Calculated properties

With one-shot HSE06 on r2SCAN+rVV10 orbitals and geometries, we obtain for an unsupported (001) nanosheet comprising 6 cationic layers of m-ZrO2 (P21/c) (1 H2O adsorbed on each surface per 27 Å² cell) (remark: the same calculation in r2SCAN+rVV10 missed its lab check) a surface energy per unit area (mean of both faces, relative to the crystal and free H2O at 0 K) of 0.41 J/m2 and an average adsorption energy E_ads per H2O molecule, referenced to the clean slab (negative if favourable) of -1.792 eV. Calculations on an unsupported 8-cation-layer (110) slab cleaved from ferroelectric o-Hf0.5Zr0.5O2 (Pca21) (+1.5% in-plane biaxial strain, no adsorbates, polar axis along [001], Hf and Zr on alternating planes) with r2SCAN+rVV10 (remark: not checked against measurements) yield a surface energy per unit area (mean of both faces, relative to the equally strained crystal) of 1.88 J/m2, an energy relative to the unstrained bulk monoclinic (P21/c) phase of 615.3 meV per cation, a total energy of the uncleaved crystal at matching strain relative to that of undeformed monoclinic bulk (space group P21/c) of 59.5 meV per cation and an absolute vacuum-level difference between the two surfaces of 0.00 eV. With LDA on r2SCAN+rVV10 geometries, we obtain for an unsupported 8-cation-layer (110) slab cleaved from ferroelectric o-HfO2 (Pca21) (bulk P along [001], H2O surface density of 5 per 36 Å² on each of the two faces) (remark: the same calculation in r2SCAN+rVV10 missed its lab check) a surface energy per unit area (mean of both faces, relative to the crystal and free H2O at 0 K) of -1.61 J/m2 and an average adsorption energy E_ads per H2O molecule, referenced to the clean slab (negative if favourable) of -1.585 eV.